r²SCAN predicts that ZrNiAuAl (P-6m2) has a R at λ = 450 nm of 50 %, a R at λ = 550 nm of 49 %, a R at λ = 633 nm of 44 % and a R at λ = 650 nm of 43 %.
r²SCAN gives HfZr2Ni9 (P4/mmm) a R at λ = 450 nm of 60 %, a R at λ = 550 nm of 68 %, a R at λ = 633 nm of 61 % and a R at λ = 650 nm of 61 %.
r²SCAN predicts that Mg3Ir2CuIn3 (P-62m) has a R at λ = 450 nm of 53 %, a R at λ = 550 nm of 62 %, a R at λ = 633 nm of 70 % and a R at λ = 650 nm of 71 %.
r²SCAN predicts that Ca2GaSi3 (Fmmm) has a R at λ = 450 nm of 36 %, a R at λ = 550 nm of 24 %, a R at λ = 633 nm of 44 % and a R at λ = 650 nm of 49 %.
r²SCAN gives Ba2Pt4ZnGa3 (P-4m2) a R at λ = 450 nm of 44 %, a R at λ = 550 nm of 56 %, a R at λ = 633 nm of 61 % and a R at λ = 650 nm of 60 %.
r²SCAN predicts that SrPdAl2 (Cmcm) has a R at λ = 450 nm of 42 %, a R at λ = 550 nm of 43 %, a R at λ = 633 nm of 57 % and a R at λ = 650 nm of 59 %.
r²SCAN predicts that Ti2V2Co (I4/mmm) has a R at λ = 450 nm of 51 %, a R at λ = 550 nm of 57 %, a R at λ = 633 nm of 60 % and a R at λ = 650 nm of 60 %.
r²SCAN predicts that In15GaSn4 (P4/mmm) has a R at λ = 450 nm of 89 %, a R at λ = 550 nm of 88 %, a R at λ = 633 nm of 88 % and a R at λ = 650 nm of 88 %.